crystal; symmetry; case; method; remark; result; measured
MnHg2S3; I-4m2, No. 119; Se_S center (next to 2 Hg and 2 Mn), 1 in 12; r²SCAN; -; "calculated widest gap near the Fermi level 0.543 eV; calculated gap between filled and empty levels 0.543 eV"; -
AgCuNiSn; F-43m, No. 216; -; PET-OMat-S (machine-learned potential); without LO-TO splitting; top optical phonon 177 cm-1; -
PbSnO2; Pmma, No. 51; two-dimensional crystal, 1 layer; vdW-DF-cx; -; electron affinity 1.75 eV; -
Al2O3; P3_121, No. 152; (0001) face, 8.3 Å film; HSE06@PBE; -; ionization energy 8.35 eV; -
In3P2As; C222, No. 21; neutral V_P center (site 1 of 3), 24-atom cell; HSEsol; -; "calculated widest gap near the Fermi level 0.671 eV; calculated gap between filled and empty levels 0.000 eV"; -
MgMn6SnGe5; P-6m2; -; r2SCAN+rVV10; doubtful: it includes the strain energy of another functional's geometry; energy of formation -0.13 eV/atom; -
YB4; P4/mbm, No. 127; (100) face, 10.5 Å film; GGA-PBE; -; density of states within about 0.2 eV of the Fermi level 0.226 states/eV per atom; -
Fe2O3; R-3c, No. 167; (0001) face, 8.8 Å film; GGA-PBEsol; -; work function 3.77 eV; Fe2O3 (α, R-3c): work function = 5.4 eV (single crystal, (0001) face, polished and annealed)
SnPt2Se6; P-3m1; -; r2SCAN+rVV10; -; density of states within about 0.4 eV of the Fermi level 0.167 states/eV per atom; -
Sn5SiGe6; P31m, No. 157; neutral Li_i center, 36-atom cell; r²SCAN; -; calculated gap between filled and empty levels 0.000 eV; -
Fe5Co2PtNi2; P4mm; -; vdW-DF2; -; "density of states within about 0.4 eV of the Fermi level 0.859 states/eV per atom; spin polarisation near the Fermi level -57.13 %; largest spin moment on one atom 2.779 μB"; -
TiNbC2; R-3m, No. 166; (11-20) face, 6.2 Å film; r²SCAN; -; calculated band gap 0.00 eV; -